monoclinic Ta₂Se₃ (P2₁/m, No. 11), (010) face, 6.7 Å film
functional: HSE12
computed VBM–CBM gap: 0.0 eV

cubic MnRhNiGa (F4̄3m, No. 216), (110) face, 4.2 Å film
functional: PBEsol+SOC
DOS near E_F (about ±0.2 eV): 0.538 states/eV per atom
max. atomic spin moment m_s: 3.855 μB
largest single-atom μ_orb (magnitude): 0.019 μB

monoclinic SnGePbSi₅ (Cm, No. 8)
functional: DFT-r2SCAN
remark: doubtful: the cell and its end members may not have kept one structure
ΔH_mix relative to SnGeSi₆ (P4̄2m) and SnGePb₆ (P4̄2m): 105.4 meV/atom

tetragonal MgCdZn₂O₄ (I4̄m2, No. 119), (100) face, 11.1 Å film
functional: DFT-HSE06
computed VBM–CBM gap: 2.0 eV

TiV3C2P2 (P3m1)
functional: DFT-PBEsol
second-order elastic constant C33: 412.6 GPa
second-order elastic constant C44: 226.5 GPa
ν_H: 0.220
isotropic aggregate V_P: 9.123 km s⁻¹
S-wave velocity of the polycrystalline material: 5.464 km s⁻¹
Θ_D (elastic): 806.8 K

cubic Nb₃Te (Pm3̄n, No. 223)
functional: HSEsol
DOS near E_F (about ±0.4 eV): 0.430 states/eV per atom

tetragonal RuNiCuAl₂ (I4mm, No. 107), (110) face, 6.3 Å film
functional: HISS
computed VBM–CBM gap: 0.0 eV

Mn2Fe5 (P-1)
functional: DFT-PBEsol
atomic volume: 11 Å³/atom